Simulation summary

hexagonal Zn2Mn3O8 (space group P63mc, hexagonal), neutral V_{O} (next to 2 Mn and 1 Zn), supercell of 26 atoms | HSE03 | theoretical widest band gap in the vicinity of the Fermi level: 0.499 eV | theoretical HOMO-LUMO energy gap ΔE_HL: 0.436 eV | total magnetization of the cell: 20 Bohr magnetons | largest local spin magnetic moment μ_spin: 3.615 Bohr magnetons
KIn2Ga2 (space group I4/mmm), neutral Ga-on-In antisite, 25-atom cell, from the pure elements | GGA-PBEsol | defect formation enthalpy ΔH_f: 0.06 eV
rutile-type RhO2 | GGA-PBEsol | electronic density of states near the Fermi level (within about 0.2 eV): 0.606 states/eV per atom
GaAl2SbAs2 (space group P3m1), (11-20) surface, 8.4 Å film | PET-MAD-S 1.6 (machine-learned potential) | specific surface energy: 0.66 J/m^2